crystal	space group	case	method	remark	result
S diffusion along the (10-11)[1-210] symmetric tilt grain boundary in hcp Ru	-	-	DFT (r2SCAN)	this method missed its lab check	energy of the substitutional S above the most stable state of S there 0.00 eV; energy of the pair of substitutional S and a vacancy on Ru sites above the most stable state of S there 1.15 eV; energy of the S interstitial or interstitialcy above the most stable state of S there 1.10 eV
the aqueous cleavage of the Si-N bond of Si(CH2SiH3)(OH)2-NHSiH3 (a cluster model of SiCN) by H2PO4⁻	-	3 further explicit waters, etchant at 1 mol/L, associative path	LC-ωPBE-D3(BJ)/SMD//B3LYP-D4	this method missed its lab check	Gibbs energy of the reactant complex relative to the separated reactants (25 °C) 14.2 kJ/mol; Gibbs energy of the first transition state relative to the separated reactants (Si-O forms, 25 °C) 60.9 kJ/mol; Gibbs energy of the intermediate relative to the separated reactants (adduct, 25 °C) 7.0 kJ/mol; Gibbs energy of the product complex relative to the separated reactants (25 °C) -32.9 kJ/mol
unsupported 8-cation-layer (101) slab cleaved from ferroelectric o-HfO₂ (Pca21)	-	polar axis along c, 4 H₂O adsorbed on each surface per 36 Å² cell	r2SCAN+rVV10	not checked against measurements; it may have no barrier to the lower form; only metastable	change from the bulk in the spacing between cation layers 6 and 7 (counted from the polarization's positive face) 1.1 %
S-doped BAs (F-43m, 5.7×10²⁰ cm⁻³, 1.56% of As sites substituted)	-	periodic dopants in charge state q = 0, undoped lattice parameters from r2SCAN, w/o SOC	DFT (r2SCAN)	not checked against measurements	shift of the valence band edge on doping (aligned at the host's cores) -0.040 eV; spectral weight kept by the valence band edge 99 %; share of the valence band edge on S 0.5 %; shift of the conduction band edge on doping (aligned at the host's cores) -0.069 eV; spectral weight kept by the conduction band edge 96 %; share of the conduction band edge on S 3.8 %
amorphous In-Ga-Zn oxide (In:Ga:Zn = 2:1:1)	-	O atom (bonded to 2 Ga and 1 Zn; to 1 In, 2 Ga and 1 Zn without the defect; 1.56 Å from the defect) at an O vacancy (charge +2; the missing O was bonded to 1 In, 2 Ga and 1 Zn; nearest metals In at 1.9 Å, Ga at 2.2 Å, Zn at 2.2 Å, Ga at 2.3 Å and Zn at 2.9 Å)	LAK on r2SCAN geometries	such values missed their lab check; a learned potential made the glass; the sign means little, as η is near 1	quadrupole coupling C_Q of ¹⁷O 3.68 MHz
HfZrO4	Pc	Sc on Hf's site next to W on Hf's site, polar orthorhombic phase, Hf and Zr in alternate (001) planes, charge 0, spin 1/2, about C1 symmetry, nucleus: Zr with 7 O at 2.03 to 2.25 Å, 3.47 Å from the atom with the most spin	PBEsol on HSE06 geometries	hardly checked against measurements for such a metal; the isotropic part lacks core polarization	axial ⁹¹Zr hyperfine coupling b (A∥ = a + 2b) -0.35 MHz
H_i in a-In-Ga-Mg-O (In:Ga:Mg = 1:1:1)	-	-	HSE06 (relaxed in HSE06)	a learned potential made the glass; not checked against measurements; the RPA puts such levels lower in energy	standard deviation over samples of the transition level (+1/-1, between each charge's most stable site, counting only the hydride at -1) 0.13 eV; standard deviation over samples of the transition level (+1/-1, between each charge's most stable site) 0.19 eV
single Au adatom on monolayer h-BN under 1.5% of biaxial tension	-	-	transition-state theory on PBEsol with r2SCAN+rVV10's prefactor	the same calculation in r2SCAN+rVV10 missed its lab check on barriers; only a scale, as the barrier is under 3 kT	rate per path of hopping in the easiest direction (25 °C) 1.9e+11 s⁻¹; rate per path of hopping in the easiest direction (100 °C) 2.7e+11 s⁻¹; rate per path of hopping in the easiest direction (250 °C) 4.2e+11 s⁻¹; rate per path of hopping in the easiest direction (400 °C) 5.4e+11 s⁻¹
amorphous phase of ZnSnO₃	-	reaction Zn-O + H2O → Zn-OH + H-O of one molecule with one Zn-O bond, one site picked for a low TS, d(Zn–O) = 2.01 Å, CN(attacked Zn) = 4 O, CN(leaving O) = 2 Sn + 1 Zn, angles to the bond at O = 98°, 132°	r2SCAN+rVV10	a learned potential made the glass; other bonds change too; includes a lasting rearrangement of the glass	zero-point correction to the energy of the molecule beside the bond before it reacts (relative to the free gas and the empty glass) 0.10 eV; zero-point correction to the transition-state energy (relative to the free gas and the empty glass) 0.10 eV; zero-point correction to the reaction energy (from the free gas and the empty glass) 0.13 eV
8-cation-layer unsupported (100) slab of anatase TiO₂ (space group I41/amd)	-	3 added O per 72 Å² on each face, bound as peroxide, 2×1 supercell	LDA on r2SCAN+rVV10 geometries	not checked against measurements	surface energy (mean of both faces, relative to the crystal and free O2 at 0 K) 1.1 J/m2; energy change from the bare film (per O added as a peroxide, taking up O2, negative if favorable) 0.216 eV; magnitude of the difference between its faces' vacuum levels 0.00 eV
interstitial C near the interface of SiO2 on 4H-SiC(1-100)	-	5.1 Å into the amorphous SiO2 from interface 2, bonded to 1 O + 1 Si at charge +2, bonded to 1 O + 2 Si at charge -2, Fermi level at the VBM of 4H-SiC, against graphite	DFT (r2SCAN)	one site in one model; includes a wider rearrangement of the stack; not checked against measurements	formation energy (charge 0) 3.96 eV
diffusion of the pair of substitutional Cl and a vacancy on Si sites along the Σ5 (310)[001] symmetric tilt grain boundary in fluorite NiSi2	-	-	RPBE	not checked against measurements	segregation energy from the same defect in bulk NiSi2 (negative if bound) -0.98 eV
amorphous phase of Sc₂O₃	-	one H2 molecule, at one cell's bottleneck, in a ring of 3 Sc and 3 O atoms, centred 1.8 Å from the nearest atom of the undisturbed glass, closest contact H to Sc 1.94 Å	r2SCAN+rVV10	not checked against measurements; a learned potential made the glass; for the intact gas, which may also react with the glass	barrier to permeation (highest point of the easiest path through the glass, relative to the free gas) 1.91 eV; barrier to diffusion (highest point of the easiest path through the glass, relative to the lowest site) 1.81 eV; zero-point correction to the barrier to permeation 0.26 eV
niobium cluster containing 4 atoms, supported on iridium(111)	-	no reaction with the surface	DFT (PBEsol)	the same calculation in r2SCAN+rVV10 missed its lab check	energy of the heaped or upright form less the flat-lying form 1.30 eV
zinc-blende InP	F-43m	P on In's site next to interstitial H, charge +1, C3v symmetry, atom: the defect's H, with 1 P as neighbours	DFT (r2SCAN)	further local modes may be missing	single-atom (Einstein) wavenumber (stiffest axis, with all other atoms held) 2303 cm-1; single-atom (Einstein) wavenumber (middle axis, with all other atoms held) 739 cm-1; single-atom (Einstein) wavenumber (softest axis, with all other atoms held) 738 cm-1
InGaZnO₄ (amorphous)	-	O atom (bonded to 2 In and 2 Ga; 3.30 Å from the defect) at an O vacancy with one H 2.3 Å away (charge +1; as H on metal; the missing O was bonded to 1 In, 1 Ga and 2 Zn; the metals nearest to the vacant site are Ga at 2.0 Å, Zn at 2.2 Å, Zn at 2.4 Å, In at 3.0 Å and Ga at 3.1 Å)	DFT (r2SCAN)	not checked against measurements; a learned potential made the glass; without the cell's charged background, about 0.2 eV higher per unit of positive charge; with the core hole its sign may differ	initial-state O 1s binding-energy shift (relative to its element's mean in the defect-free film) 0.02 eV; initial-state O 1s binding-energy shift (relative to the same atom without the defect) 0.19 eV